Calculated properties

- borosilicate glass (BSG) with 4 B atoms per 15 Si atoms (Si₃₀B₈O₇₂ cell), one He atom, static structure, most stable location in one simulation box, center-to-nearest-atom distance in undisturbed glass: 3.21 Å, shortest contact: He···O 3.21 Å: r2SCAN+rVV10 (remark: the glass is a bond-switching model) highest harmonic normal-mode frequency of the gas species with the glass network fixed 70 1/cm
- diamond cubic Si [Fd3̄m, no. 227], Te_Si, neutral charge state: HSE06 (partly with r2SCAN force constants) + T-matrix and Boltzmann transport (remark: the same calculation in r2SCAN missed its lab check; rough, as its electronic state depends on the k-points; the force constants are rough) defect density required to reduce the lattice thermal conductivity by 10% at 300 K 1.8e+18 per cm³, defect density required to reduce the lattice thermal conductivity by 50% at 300 K 3.9e+19 per cm³
- unsupported 6-cation-layer HfO₂ (001) slab cleaved from the antipolar Pbca phase, 10.0 × 5.2 × 5.0 Å indexing cell, bare, 1 Hf replaced by La and 1 H in interstitial sites per 52 Å² cell, dopants in the top cation layer: PBEsol on r2SCAN+rVV10 geometries (remark: the same calculation in r2SCAN+rVV10 missed its lab check; includes a rearrangement of a face with the dopants in the middle) La segregation energy with respect to the middle of the slab (negative values favour segregation) -2.464 eV per La
- a-GaZnO (Ga:Zn = 1:2), Zn atom (bonded to 3 O at 1.87 to 1.95 Å), quenched structure 4, no defects: LAK on r2SCAN geometries (remark: such values missed their lab check; a learned potential made the glass) electric quadrupole interaction constant C_Q(⁶⁷Zn) 49.1 MHz
- H substituting for one Si atom in the outermost atomic layer of Si-terminated IrSi(011), b < a < c setting, H off-centre in the vacancy, vacancy formation included: BEEF-vdW on rescaled rev-vdW-DF2 geometries (remark: the same calculation in rev-vdW-DF2 missed its lab check on pure metals; reference state: a whole plane shifted sideways, so it may depend on the slab's size) seg. energy (ref. like site at depth 4.5 Å, negative favors this site) -1.14 eV
- Ti diffusion along the coincidence interface of Ir(111) with Ti-terminated TiN(111), domain-matched at 16:13 surface unit cells, 13.9° twist, TiN carrying strains of 0.8% and 0.8%: GGA-PBEsol (remark: the same calculation in r2SCAN missed its lab check; an idealized interface; metastable, as the host can rebuild around the defect) activation energy Q for diffusion parallel to [1̄01], incl. any defect formation 4.15 eV, activation energy Q for diffusion parallel to [12̄1], incl. any defect formation 4.15 eV, minimum activation energy over directions, referenced to bulk diffusion -0.64 eV, activation energy in the easiest direction minus the bulk value, plus the segregation energy -0.50 eV
- unpassivated (110) face of rutile-structured GeO₂, ordered monolayer of the alcohol C18H38O (R-OH → RO* + H*, R = octadecyl, H* on a surface anion), molecular coverage 2.8 nm⁻², 1 per periodic cell: rev-vdW-DF2 (remark: sensitive to the slab's thickness) n(gauche) for the tail bonds 0 per cell, mean molecule–substrate bond count 1 per molecule, adsorbate–substrate bond distance r(O–Ge) 1.86 Å
- amorphous multicomponent oxide with In, Ga and Zn cations in a mole ratio of 1:1:2, O atom (bonded to 4 Zn; 3.10 Å from the defect) at an O vacancy holding two H (charge 0; as two H on metals; the missing O was bonded to 1 In, 1 Ga and 2 Zn; nearest metals In at 2.1 Å, Zn at 2.1 Å, Zn at 2.1 Å, Ga at 2.5 Å and Zn at 3.4 Å): r²SCAN (remark: not checked against measurements; a learned potential made the glass; with the core hole its sign may differ) O 1s binding energy shift without final-state effects, relative to the O average in the defect-free film 0.18 eV, ΔEB(O 1s, initial state) with respect to the same site in the defect-free cell 0.13 eV
- gaseous SiCl3(hmds), name: (bis(trimethylsilyl)amino)trichlorosilane: G0W0@ωB97X-D3(BJ)//ωB97X-D3(BJ) vertical ionization energy from occupied level 1 (counted from the HOMO, degenerate levels as one) 9.7 eV, vertical ionization energy from occupied level 2 (counted from the HOMO, degenerate levels as one) 10.9 eV, vertical ionization energy from occupied level 3 (counted from the HOMO, degenerate levels as one) 11.1 eV, vertical ionization energy from occupied level 4 (counted from the HOMO, degenerate levels as one) 11.5 eV, vertical ionization energy from occupied level 5 (counted from the HOMO, degenerate levels as one) 11.7 eV, vertical ionization energy from occupied level 6 (counted from the HOMO, degenerate levels as one) 12.2 eV
- self-trapped holes (a peroxide at charge +2) in amorphous In-Ga-Zn oxide (In:Ga:Zn = 5:1:3): HSE (remark: a learned potential made the glass; not checked against measurements, and a related check on crystals missed) σ[ε(+2/0) − Ev] across sites at the VBM 0.14 eV
- a Ga vacancy near the interface of HfO2 on GaAs(110), 5.0 Å into the GaAs from interface 2, the lower (110) face of GaAs against HfO2, at a site bonded to 4 As: HISS (remark: one site in one model; a broken-symmetry spin state; the same calculation in HSE06 missed its lab check) disproportionation energy U_eff for 2 D^q → D^(q+1) + D^(q−1), q = -2 0.36 eV
- 2H-MoS₂ [P6₃/mmc, no. 194], N_S–Re_Mo center, 2H polytype, at the measured lattice, charge 0, atom: Re with 1 N at 2.02 Å and 5 S at 2.39 to 2.40 Å, part of the defect: r2SCAN ΔSCF (remark: such values missed their lab check, which had only other elements; the frozen core may make Re's shifts too large) ΔEB(Re 4f) relative to Re_Mo (q = +1) -0.35 eV, Re 4f BE shift due to initial-state effects, relative to the Re-on-Mo defect at q = +1 -0.37 eV, final-state contribution to the Re 4f core-level shift relative to Re on the Mo site in charge state +1 0.02 eV
- reaction Al(MeCp)Cl2* → Al(MeCp)Cl* + Cl* on Al-terminated D023-ZrAl3(110): rev-vdW-DF2 (remark: this method missed its lab check) intrinsic activation energy of the surface step, from the adsorbed reactant 0.07 eV, transition-state energy referenced to the vapour-phase reactant -2.32 eV
- a-InGaO (In:Ga = 1:2), In atom (bonded to 6 O at 2.06 to 2.63 Å), quenched structure 6, no defects: r2SCAN with semicore states (remark: such values missed their lab check, which had only other elements; a learned potential made the glass) C_Q(¹¹⁵In) -274 MHz
- gas-phase OA reaction Rh(C₂H₄)₂(acac) + CH₃OH ⟶ RhH(C₂H₄)₂(CH₃O)(acac), acac: acetylacetonate: PW6B95-D3(BJ)//ωB97X-D3(BJ) (remark: the same calculation in ωB97M-V missed its lab check on activation energies) singlet TS enthalpy relative to isolated reactants (T = 298 K) 165.2 kJ/mol
- CuAu-type As₂GaIn, Be_Ga–V_As center, In and Ga in alternate (001) planes (the real alloy is mostly random), charge 0, Cs symmetry, local vibrational mode: the 3rd highest of 3: PBEsol at r2SCAN's lattice harmonic frequency calculated in the 64-atom host supercell with one k-point 281 1/cm
- the aqueous cleavage of the Si-O bond of Si(OSiH3)2(OH)-OH (a cluster model of SiO2) by HO2⁻ (keeping its O-O bond), 3 further explicit waters, etchant at 1 mol/L, associative path: ωB97M-V/C-PCM//B3LYP-D4 (remark: this method missed its lab check; in ωB97M-V/SMD it lies below a neighboring minimum, so is no barrier from that side) TS2 free energy referenced to the free reactants (H-transfer step, T = 25 °C) 37.8 kJ/mol
- clean TiN(100), surface Ti atom (bonded to 5 N, and to C of the adsorbate; 0.1 Å above the adsorbate-free surface's top heavy atom) beside intact adsorbed CH3, adsorbed at an areal density of 0.86/nm²: r2SCAN on r2SCAN+rVV10 geometries ground-state QTAIM charge of Ti 1.93 e, Bader charge of Ti with the core hole (hole charge included) 1.55 e
- monoclinic HfO2 [P21/c], S on O's site next to S on O's site, charge 0, on the O site with 3 Hf at 2.04 to 2.14 Å, atom: Hf with 5 O at 2.07 to 2.31 Å and 2 S at 2.39 to 2.43 Å, 2.4 Å from the defect: r2SCAN ΔSCF (remark: such values missed their lab check, which had only other elements; the frozen core may make Hf's shifts 10 to 20% too large) binding-energy shift of the Hf 4f photoemission peak from its position in the defect-free material -0.55 eV, initial-state Hf 4f binding-energy shift with respect to the pristine crystal -0.25 eV, screening contribution to the Hf 4f binding-energy shift with respect to the pristine crystal -0.30 eV
- near-interfacial V_O (S added) in HfO₂/Si(001), 0.3 Å inside the amorphous HfO₂ layer from interface 1, the top (001) Si face: r²SCAN (remark: one site in one model; not checked against measurements) binding energy Eb referenced to an isolated S atom, positive for a bound state, with the defect charge unchanged at +1 5.28 eV
- the gas-phase protolysis Cu(P(CH3)3)Cp + HI → Cu(P(CH3)3)I + CpH: PW6B95-D3(BJ)//ωB97X-D3(BJ) (remark: the same calculation in ωB97M-V missed its lab check on transition metals' reaction enthalpies) heat of reaction ΔH at 298 K -74.9 kJ/mol
- Al₃Sc [Pm3̄m, no. 221], free-standing 0.47 nm thick (111) film, 2-atomic-layer film with current flowing along [101̄] at 300 K: RPBE on rescaled r2SCAN geometries (remark: not checked against measurements) relative conductivity σ/σ_bulk (constant-τ approximation, same τ for both) 0.662
- amorphous multicomponent oxide with In, Ga and Zn cations in a mole ratio of 5:1:6, O atom (bonded to 2 Ga and 1 Zn; to 2 In and 2 Ga without the defect; 1.59 Å from the defect) at interstitial H (charge -1; as a hydroxyl; nearest metals In at 2.6 Å, In at 2.6 Å, In at 2.6 Å, Ga at 2.7 Å and Zn at 2.9 Å): r²SCAN (remark: not checked against measurements; a learned potential made the glass; it may ionize in a larger cell; metals trap two of the electrons, and in HSE06 such forms are almost never as stable as charge +1; includes a lasting rearrangement of the glass; without the cell's charged background, about 0.2 eV higher per unit of positive charge; with the core hole its sign may differ) O 1s binding energy shift without final-state effects, relative to the O average in the defect-free film 0.28 eV, ΔEB(O 1s, initial state) with respect to the same site in the defect-free cell -0.65 eV
- the reactant complex of the gas-phase protolysis MoHCp2F + HF → MoCp2F2 + H2, singlet: ωB97X-D3(BJ) ΔS with respect to the free reactants at 298 K and 1 bar -129.6 J/(mol K), F···H separation in the additional bonding contact between the reactants 1.47 Å, MBO of the extra F–H bond between the two reactants 0.17, sum of Hirshfeld charges on the atoms of the first reactant 0.18 e
- adsorbate-free Pd (111) facet, surface Pd atom (bonded to 9 Pd, and to I of the adsorbate; level with the adsorbate-free surface's top heavy atom; one of 6 alike) beside reacted SiH2I2 (split into SiH (on Pd), H (on Pd) and 2 × I (on Pd)), adsorbed at an areal density of 0.95/nm²: r2SCAN on r2SCAN+rVV10 geometries (remark: other products may be lower) ground-state QTAIM charge of Pd 0.00 e, Bader charge of Pd with the core hole (hole charge included) 0.19 e, highest minus lowest initial-state Pd 3d5/2 core-level shift (CLS) among like atoms 0.16 eV
- θ-Al2O3 [C2/m], vacancy of Al next to interstitial H, charge +1, spin 3/2, on the Al site with 4 O at a mean 1.77 Å, about Cs symmetry, nucleus: O with 3 Al at 1.80 to 1.94 Å, 3.0 Å from the atom with the most spin, mean of 2 alike: DD-PBE0 on HSE06 geometries isotropic ¹⁷O hyperfine constant A_iso -16.1 MHz, ¹⁷O anisotropic hfi parameter (A∥ − a)/2 -27.2 MHz, ¹⁷O nuclear quadrupole coupling e²Qq/h -7.04 MHz, ∫(ρ↑ − ρ↓) dV over the atom's Voronoi cell 0.493 electrons
- MgO [Fm-3m], Cr on Mg's site, charge +2, spin 1, about C2h symmetry, nucleus: Mg with 6 O at 2.06 to 2.14 Å, 3.01 Å from the atom with the most spin, mean of 8 alike: DD-PBE0 on HSE06 geometries (remark: the isotropic part lacks core polarization) ²⁵Mg Fermi contact term a_iso -0.71 MHz, anisotropic ²⁵Mg hyperfine coupling constant b (A∥ = a + 2b) -0.20 MHz
- freestanding (011)-oriented ZrO₂ thin film 8 cation layers thick, cut from the ferroelectric orthorhombic Pca2_1 phase, polar axis: c, surface substitution: O by NH, 1 per face, cell area: 38 Å²: PBEsol on r2SCAN+rVV10 geometries (remark: not checked against measurements; includes the effect of the field from its faces' net charge; the bare film is only metastable; it may have no barrier to the lower form; only metastable) energy per O-to-NH exchange on the clean film by reaction with NH₃ and loss of H₂O (products minus reactants) 1.001 eV
- TiC/o-Hf₀.₅Zr₀.₅O₂/TiC stack in short circuit ((001)-oriented Pca2_1 film, Ti-terminated (111) electrodes), 8 cation planes thick, ordered alloy, rock-salt TiC strained to fit the film, abrupt single-domain model, polarization counted from cubic fluorite, polarized from bottom to top, with one O moved from the film's outermost layer into the electrode at the bottom interface, one per 79 Å², neutral cell, planes counted from the interface that the polarization points away from: r2SCAN+rVV10 (remark: not checked against measurements; an electrode reconstructed; the defect may be spread over several sites; the film became distorted at an interface) average cation Bader charge in cation layer 7 2.53 e, average cation Bader charge in cation layer 8 1.95 e
- the reaction (CH3)3CNH2* → CH3C(CH2)(CH3)NH2* + H* on Ru(0001) precovered with 4.9 C2H5 per nm², 1.02 nm² cell: rev-vdW-DF2 (remark: the layer has a lower arrangement that the search missed; the layer rearranges into a higher form than its reference, and a lower one may exist; the search may have missed a lower arrangement of the layer) d(C–H) at the transition state for the bond being cleaved 1.54 Å, imaginary frequency of the transition state (magnitude, rigid slab) 998 1/cm, q_Bader(ads) at the TS -0.07 e, E_ZPE(TS) − E_ZPE(IS) -0.17 eV
- rutile TiO₂ with 1 Sc_Ti and 1 Li_i per 16-f.u. cell, most stable configuration found, cell and ions fully relaxed, P1 symmetry, ideal rutile axes (a ≤ b): r2SCAN+rVV10 (remark: not checked against measurements; the rutile cell can't hold a distortion that may lower it; undoped rutile TiO2 comes out much too soft; includes local shifts around the defects) average Ti polar off-centering along a 0.007 Å, avg. Ti polar shift ∥ b 0.014 Å, site-averaged Ti polar displacement δc 0.014 Å, ionic dipole moment per unit volume from formal charges 3.0 μC/cm²
- zb-AlN supercell whose cation sublattice is 4.17% zinc and whose anion sublattice is 4.17% oxygen, cell and ions relaxed to zero stress, single Al₄₆Zn₂N₄₆O₂ SQS cell: r2SCAN+rVV10 effective coordination number around O 3.4, average length of bonds to O 1.897 Å